Simulation summary

Calculations on a (100)-oriented ordered Mg0.4Cd0.6Se0.4Te0.6 surface (Imm2) (thickness t = 4.5 Å) with LDA yield an ionization potential of 5.75 eV.

With BLYP+D3(BJ), we obtain for AuBO2 (C2/c) (remark: doubtful: it relaxed to a cell whose proportions differ from the given one's by over 8%) a highest zone-centre vibration of the computed cell of 1197 cm⁻¹.

With HLE16, we obtain for Nb at the Te position in a sheet of S4TeZr (sublattice concentration 1/6) a net spin moment of the cell of 1 μB and a largest spin moment on one atom of 0.899 μB.

Calculations on a (110)-oriented BiCaClO2 surface (P21/m) (thickness t = 10.2 Å) with HSE06 yield a surface energy of 0.43 J/m2.

Calculations on cubic CdF3K (Pm-3m) with PBEsol yield a highest zone-centre vibration of the computed cell of 513.8 cm⁻¹.

Calculations on a neutral Sn vacancy defect (site 2 of 3) in AuSb3Sn4 (Pmn21) (periodic cell with 32 atoms) with PBEsol (remark: doubtful: a label or description may not fit the structure that was computed) yield a mean outward shift of the defect site's first shell of neighbours of -0.784 Å and a largest shift of a host atom of 2.094 Å.

With PBEsol, we obtain for Hg at the Li position in Li3Mg (Pm-3m) (sublattice concentration 1/24) a density of states within about 0.4 eV of the Fermi level of 0.416 states/eV per atom.

Calculations on NiP7Zn4 (P1) (far configuration) with HSE06 yield a calculated widest gap near the Fermi level of 0.605 eV and a calculated gap between filled and empty levels of 0.605 eV.

Calculations on a (100)-oriented ordered Mg0.4Zn0.6Te surface (I-4m2) (thickness t = 8.8 Å) with HSE12 yield an electron affinity of 3.04 eV.

Calculations on the (100) surface of Zr4N3 (I4/mmm) (9.1 Å film) with HSEsol yield a work function of 2.68 eV.

Calculations on Co at the Te position in beta-GaTe (sublattice concentration 1/16) with r2SCAN+rVV10 (remark: doubtful: it includes the strain energy of another functional's geometry) yield a substitution energy of 3.78 eV.

Calculations on a neutral Zn vacancy (site 3 of 3) in Sr2AuZn4Sn3 (P-4m2) (30-atom cell, from the pure elements) with PET-OMat-S (machine-learned potential) yield a formation energy of 0.35 eV.

Calculations on Ge at the Al position in Al3NZr5 (P63/mcm) (sublattice concentration 1/12) with r2SCAN-L yield a density of states within about 0.4 eV of the Fermi level of 0.683 states/eV per atom.

Calculations on a (110)-oriented V3W5 surface (P4/mmm) (thickness t = 10.9 Å) with r2SCAN+SOC yield a work function of 4.90 eV.

With optPBE-vdW, we obtain for a (010)-oriented Al3Ni7 surface (C2/m) (thickness t = 3.6 Å) a density of states within about 0.2 eV of the Fermi level of 1.045 states/eV per atom.

Calculations on Cl at the B position in B2FeMnSc (I-4m2) (10% Cl doping) with PBEsol yield a lattice constant a of 3.418 Å, a lattice constant c of 9.062 Å, a mean distance from the doped site to its nearest neighbour of 2.209 Å and a change in volume per atom of 3.761 %.

With BEEF-vdW, we obtain for a neutral Cu-on-Zn antisite in Cu2ZnGaTe4 (I-42m) (32-atom cell, from the pure elements) (remark: doubtful: it includes the strain energy of another functional's geometry) a formation energy of 0.70 eV.

With optB86b-vdW, we obtain for Mn at the Sn position in Cu3Au-type Pd3Sn (sublattice concentration 1/8) (remark: doubtful: the moment doesn't fit the electron count, so bands are partly filled on this k-mesh) a net spin moment of the cell of 5.236 μB and a largest spin moment on one atom of 3.994 μB.

With PBEsol, we obtain for Gd at the Nb position in Mg3Nb6O11 (P-3m1) (sublattice concentration 1/12) a substitution energy of 0.26 eV.

Calculations on C2HfTa3 (C2/m) with PET-OMAD-S (machine-learned potential) yield a volume of 14.1 Å³/atom.

With HSE06, we obtain for a (010)-oriented ordered In0.5Ga0.5P0.5As0.5 surface (Pmm2) (thickness t = 18.3 Å) a calculated band gap of 1.25 eV.

With LDA, we obtain for AlGaOSc6 (F-43m) a density of states within about 0.4 eV of the Fermi level of 0.931 states/eV per atom, a shear modulus (Hill average) of 50.92 GPa, a Young's modulus (Hill average) of 128.1 GPa, a highest zone-centre vibration of the computed cell of 493.8 cm⁻¹, a Poisson's ratio (Hill average) of 0.258 and a longitudinal speed of sound in a polycrystal of 6.247 km/s.

With GAM, we obtain for Ir at the Ru position in CaGa2Ru (R-3m) (sublattice concentration 1/8) a density of states within about 0.4 eV of the Fermi level of 0.514 states/eV per atom.

With r²SCAN, we obtain for GeHfZr (P-62m) a density of 9.538 g/cm³, a mean distance to the nearest neighbour of 2.791 Å, a lattice constant a of 7.411 Å, a lattice constant c of 3.760 Å and a mean distance from Zr to its 4 nearest neighbours of 2.736 Å.

Calculations on BeMgSe2 (Cm) with OFR2 yield a hole mass (harmonic mean over directions) of 0.508 m_e.

Calculations on a (11-20)-oriented Bi2O6Zn surface (P-31m) (thickness t = 10.9 Å) with optPBE-vdW yield an electron affinity of 7.16 eV.

With HSE06, we obtain for a (100)-oriented Co2NiPd surface (I-4m2) (thickness t = 5.4 Å) (remark: doubtful: the cells may be in different spin or electronic states, so their differences needn't come from the stated change) a density of states within about 0.2 eV of the Fermi level of 0.216 states/eV per atom, a spin polarisation near the Fermi level of 8.16 % and a largest spin moment on one atom of 2.392 μB.

With LDA, we obtain for a (001)-oriented CTe2Y4 surface (C2/m) (thickness t = 21.8 Å) (remark: doubtful: it includes the strain energy of another functional's geometry) a surface energy of 0.65 J/m2.

With r²SCAN, we obtain for Ag at the Al position (next to 3 C) in Al8C3N4 (R-3m) (sublattice concentration 1/24) a lattice constant a of 3.204 Å, a lattice constant c of 56.48 Å, a mean distance from the doped site to its 3 nearest neighbours of 2.068 Å and a change in volume per atom of 1.411 %.

With HSE06, we obtain for a neutral O vacancy defect (next to 1 Mo and 1 V) in Mo2NbO10V (P4mm) (28-atom cell, chemical potentials of the pure elements) (remark: doubtful: it includes the strain energy of another functional's geometry) a formation energy of 2.33 eV.

Calculations on a neutral Ru-on-Ag antisite in AgAlRuTi (I-4m2) (36-atom cell, chemical potentials of the pure elements) with rev-vdW-DF2 (remark: doubtful: it includes the strain energy of another functional's geometry) yield a formation energy of -1.91 eV.

With HSE06, we obtain for Sc at the In position in rock-salt InSe (6.25% Sc doping) (remark: doubtful: the k-mesh, or the interpolation on it, may be too coarse) a density of states within about 0.4 eV of the Fermi level of 0.370 states/eV per atom.